DFT results

## SnGe2Se3 in P3m1
r2SCAN+rVV10 results
B/G ratio: 1.59
longitudinal elastic wave velocity (vl): 3.50 km/s
shear sound velocity: 2.05 km/s
Debye-averaged speed of sound: 2.27 km/s
Debye temperature: 234 K
κ_min: 0.50 W m⁻¹ K⁻¹

## CeTeSe in Immm
r2SCAN+rVV10 results
DOS at EF: 0.92 per eV per atom

## C30H28N4 in P-1, #2
r2SCAN+rVV10 shifted to the HSE06 gap results
index of refraction at 589 nm for light polarized 45° from the c-axis: 1.61
n (λ = 589 nm, E at 10° to a): 1.85
index of refraction at 589 nm for light polarized 46° from the c-axis: 2.18

## Pd4Ba2Ge3Sb in P-4m2, #115
DFT-r2SCAN results
ρλ figure of merit along the worst transport axis: 53.9 ×10⁻¹⁶ Ω m²

## Hf3ScCa4As8 in R-3m, #166
DFT-r2SCAN results
per-atom electron population of the occupied Sc(3d) states: 1.7
per-atom electron population of the occupied Hf(5d) states: 2.7
per-atom electron population of the occupied As(4s) states: 1.7
occupied As 4s band centre relative to EF: -10.19 eV
per-atom electron population of the occupied As(4p) states: 4.3
occupied As 4p band centre relative to EF: -2.08 eV

## AuCaBa in P2_1/c, #14
DFT-r2SCAN results
average volume per atom: 39.1 Å³/atom

## C10H12CoN2O8S2 in C2/c, #15
r2SCAN+rVV10 shifted to the HSE06 gap results
RI (long-wavelength limit): 1.64
electronic dielectric constant: 2.71
optical constant n at 589 nm: 1.67
long-wavelength Δn: 0.106
birefringence at 589 nm: 0.115
Abbe coefficient: 46

## CaCu4In in F-43m
DFT-r2SCAN results
C11: 139 GPa
C12: 76.7 GPa
C44: 50.5 GPa

## Ca2InSbO6 in P21/c
DFT-r2SCAN results
ΔEf: -2.44 eV/atom

## Ir4Ge5 in P2_1/m, #11
DFT-r2SCAN results
remark: metallic, and in good metals electrons carry most of the heat
B/G ratio: 2.33
longitudinal elastic wave velocity (vl): 4.68 km/s
shear sound velocity: 2.45 km/s
Debye-averaged speed of sound: 2.74 km/s
Debye temperature: 324 K
κ_min: 0.84 W m⁻¹ K⁻¹

## La2Ir2AsPO2 in P4mm
DFT-r2SCAN results
reflectance dip wavelength: 400 nm
reflectance at the dip: 32 %

## WRuIr2 in Ama2
DFT-r2SCAN results
imaginary dielectric function ε2 (interband only) at 0.5 eV: 39
imaginary dielectric function ε2 (interband only) at 0.75 eV: 36
imaginary dielectric function ε2 (interband only) at 1 eV: 33
imaginary dielectric function ε2 (interband only) at 1.25 eV: 36
imaginary dielectric function ε2 (interband only) at 1.5 eV: 38
imaginary dielectric function ε2 (interband only) at 2 eV: 34

## PaPb3Li2S6 in C2/m, #12
r2SCAN shifted to the HSE06 gap results
RI (long-wavelength limit): 2.57
electronic dielectric constant: 6.61
optical constant n at 589 nm: 2.72
long-wavelength Δn: 0.131
birefringence at 589 nm: 0.171
photon energy at which the direct absorption coefficient reaches 1 μm⁻¹: 2.48 eV

## Ta2IrS6 in C2/m
r2SCAN+rVV10 results
real part of the dielectric function at 633 nm: 9.5
optical dielectric constant (imaginary part, 633 nm): 5.7

## Zr2Zn3Al3 in Pmmm
DFT-r2SCAN results
C11: 213 GPa
C12: 59.8 GPa
C13: 59.7 GPa
C22: 212 GPa
C23: 63.1 GPa
C33: 207 GPa

## WSb2O6 in P-1, #2
DFT-r2SCAN results
C11: 97.7 GPa
C12: 39.1 GPa
C13: 21.9 GPa
C22: 93.0 GPa
C23: 27.5 GPa
C33: 126 GPa